Compound; Space group; Method; Result
Fr2TlAs; #38; r2SCAN+rVV10 shifted to the HSE06 gap; "n(0) 3.36; ε∞ 11.3; n(589 nm) 2.81; zero-frequency electronic birefringence Δn(0) 0.830; birefringence at 589 nm 0.515; direct-transition absorption onset at α = 1 × 10⁴ cm⁻¹ 0.51 eV"
NiMnO2(OH); #36; r2SCAN+U shifted to the HSE06 gap; "n(0) 2.04; ε∞ 4.16; n(589 nm) 2.10; zero-frequency electronic birefringence Δn(0) 0.226; birefringence at 589 nm 0.259; Abbe number Vd 24"
TlPdBr3; C2/c; r2SCAN+rVV10 shifted to the HSE06 gap; "n(0) 2.31; ε∞ 5.32; n(589 nm) 2.58; zero-frequency electronic birefringence Δn(0) 0.227; birefringence at 589 nm 0.403; direct-transition absorption onset at α = 1 × 10⁴ cm⁻¹ 2.13 eV"
Ca2PbCl6; #162; r2SCAN+rVV10 shifted to the HSE06 gap; "n(0) 1.80; ε∞ 3.25; n(589 nm) 1.84; zero-frequency electronic birefringence Δn(0) 0.028; birefringence at 589 nm 0.030; Abbe number Vd 29"
Rb2InNpBr6; P21/c; r2SCAN+rVV10 shifted to the HSE06 gap; "n(0) 1.81; ε∞ 3.28; n(589 nm) 1.86; zero-frequency electronic birefringence Δn(0) 0.036; birefringence at 589 nm 0.042; Abbe number Vd 24"
tin(II) chloride phosphate (Sn2(PO4)Cl); #40; r2SCAN shifted to the HSE06 gap; "n(0) 2.02; ε∞ 4.07; n(589 nm) 2.09; zero-frequency electronic birefringence Δn(0) 0.099; birefringence at 589 nm 0.130; Abbe number Vd 18"
Rb2TlScBr6; #148; r2SCAN+rVV10 shifted to the HSE06 gap; "n(0) 1.86; ε∞ 3.45; n(589 nm) 1.92; zero-frequency electronic birefringence Δn(0) 0.037; birefringence at 589 nm 0.041; Abbe number Vd 19"
CsKPH; #156; r2SCAN+rVV10 shifted to the HSE06 gap; "n(0) 2.08; ε∞ 4.34; n(589 nm) 2.32; zero-frequency electronic birefringence Δn(0) 0.084; birefringence at 589 nm 0.204; direct-transition absorption onset at α = 1 × 10⁴ cm⁻¹ 2.36 eV"
Na2Ba3Cr4F20; #14; r2SCAN+U shifted to the HSE06 gap; "n(0) 1.52; ε∞ 2.30; n(589 nm) 1.53; zero-frequency electronic birefringence Δn(0) 0.011; birefringence at 589 nm 0.011; Abbe number Vd 73"
LuAg(SO4)2; #11; r2SCAN shifted to the HSE06 gap; "n(0) 1.68; ε∞ 2.84; n(589 nm) 1.70; zero-frequency electronic birefringence Δn(0) 0.038; birefringence at 589 nm 0.039; Abbe number Vd 72"
C17H15N3S2; #2; r2SCAN+rVV10 shifted to the HSE06 gap; "n(0) 1.89; ε∞ 3.58; n(589 nm) 1.96; zero-frequency electronic birefringence Δn(0) 0.379; birefringence at 589 nm 0.444; Abbe number Vd 16"
Rb2EuMgBi2; #115; r2SCAN+rVV10 shifted to the HSE06 gap; "n(0) 2.73; ε∞ 7.47; n(589 nm) 2.85; zero-frequency electronic birefringence Δn(0) 0.096; birefringence at 589 nm 0.122; direct-transition absorption onset at α = 1 × 10⁴ cm⁻¹ 1.31 eV"